DFT results

formula	space group	case	method	remark	surface energy [J m-2]
PaAlC2	P3m1	(10-11) surface	DFT (r2SCAN)	-	1.13
ordered Ta0.5Nb0.5O2	P21, no. 4	(20-1) surface plane	DFT (r2SCAN)	-	1.27
ScCo3B2	P6/mmm	(11-20) surface, no spin	DFT (PBEsol)	-	2.94
Cd6SnSe4S4	P-42m, no. 111	(110) surface plane	r2SCAN+rVV10	-	0.58
TlVO3	Pbcm, no. 57	(100) surface plane	DFT (r2SCAN)	-	0.20
Al7Sb2Te8	C2, no. 5	(021) surface plane	r2SCAN+rVV10	may be polar	0.48
B2 AuZn	Pm-3m	(110) surface	DFT (r2SCAN)	-	0.90
HfTa3Co2	Fmm2, no. 42	(110) surface plane, no spin	DFT (r2SCAN)	-	2.77
Zn2Ge3O8	Cc, no. 9	(010) surface plane	DFT (r2SCAN)	-	1.26
Nb3Ir2B4	Immm, no. 71	(121) surface plane	DFT (r2SCAN)	-	2.39
ZrNi3P3	I4/mmm, no. 139	(107) surface plane, no spin	DFT (r2SCAN)	-	0.97
Sc5O4N2	Cmcm, no. 63	(130) surface plane	DFT (r2SCAN)	-	1.41
Al2Te3	Cmc21	(010) surface	DFT (r2SCAN)	-	0.28
β-SO3	P21/c, no. 14	(001) surface plane	DFT (r2SCAN)	-	0.03
SrRu2As2	I4/mmm	(001) surface, another cut	DFT (r2SCAN)	-	0.89
Sc2TaPd9	P4/mmm, no. 123	(001) surface plane	DFT (r2SCAN)	-	1.81
NdTe3	P21/m, no. 11	(001) surface plane	r2SCAN+D4	-	0.17
rhombohedral perovskite KNbO3	-	(10-11) surface plane	DFT (r2SCAN)	may be polar	0.91
Ti9Pt7N2	Pm-3m, no. 221	(110) surface plane	DFT (PBEsol)	-	2.35
Mg2VB5	Cmcm, no. 63	(101) surface plane	DFT (r2SCAN)	-	2.03
Zn2Ti3Ta2O13	P-1, no. 2	(111) surface plane	DFT (r2SCAN)	may be polar	1.09
full-Heusler HfMnRh2	-	(111) surface plane	DFT (r2SCAN)	-	2.36
Li2HfNb6O11	P-3m1	(10-10) surface	DFT (r2SCAN)	-	1.42
ordered Na1.875Li0.125RhF6	P3, no. 143	(0001) surface plane, another cut	DFT (r2SCAN)	may be polar	0.36